crystal & space group & method & result \\
\hline
B2 MgTl & Pm-3m & PBEsol & logarithmic mean energy of the phonons that couple, with spin-orbit coupling 5.7 meV; London penetration depth without defects, with spin-orbit coupling 32 nm; coherence length without defects, with spin-orbit coupling 480 nm; spread of the superconducting gap over the Fermi surface, with spin-orbit coupling 26 %; product of λ and the phonons' mean square energy, with spin-orbit coupling 67 meV² \\
PbNbS2 & P-6m2 & PBEsol & logarithmic mean energy of the phonons that couple, with spin-orbit coupling 12.1 meV; London penetration depth without defects, with spin-orbit coupling 57 nm; coherence length without defects, with spin-orbit coupling 1377 nm; product of λ and the phonons' mean square energy, with spin-orbit coupling 195 meV² \\
Ca2HgGa & Fm-3m & PBEsol & logarithmic mean energy of the phonons that couple, with spin-orbit coupling 7.2 meV; London penetration depth without defects, with spin-orbit coupling 43 nm; coherence length without defects, with spin-orbit coupling 1406 nm; product of λ and the phonons' mean square energy, with spin-orbit coupling 61 meV² \\
Li$_3$MgPb$_4$ & #229 & PBEsol & logarithmic mean energy of the phonons that couple, with spin-orbit coupling 5.4 meV; London penetration depth without defects, with spin-orbit coupling 43 nm; coherence length without defects, with spin-orbit coupling 154 nm; spread of the superconducting gap over the Fermi surface, with spin-orbit coupling 28 %; product of λ and the phonons' mean square energy, with spin-orbit coupling 100 meV² \\
Ra2Mg & I4/mmm & PBEsol & logarithmic mean energy of the phonons that couple, with spin-orbit coupling 7.1 meV; product of λ and the phonons' mean square energy, with spin-orbit coupling 35 meV² \\